When BaSrOSe in P4/mmm, no. 123 (4 GPa) is calculated with GGA-PBE, the volume change is -6.959 %.
When BaPbV2Se6 in P-6m2, no. 187 (6 GPa) is calculated with GGA-PBE, the volume change is -10.80 %.
When SrAl2HfO6 in R32, no. 155 (1.5 GPa) is calculated with GGA-PBEsol, the volume change is -0.791 %.
We ran GGA-PBEsol on Ti2Si3C5 in P3m1, no. 156 (10 GPa) and found that its volume change is -4.536 %.
When hcp Rh in P63/mmc (at 6 GPa) is calculated with r²SCAN, the volume change is -2.011 %.
We ran PBE+D3(BJ) on Bi2Sr2MgCu2O8 in I4/mmm, no. 139 (3 GPa) and found that its volume change is -3.034 %.
When BaSnO2S in P4/mmm, no. 123 (3 GPa) is calculated with GGA-PBEsol, the volume change is -2.871 %.
When TaAl2 in P6222, no. 180 (8 GPa) is calculated with GGA-PBEsol, the volume change is -5.196 %.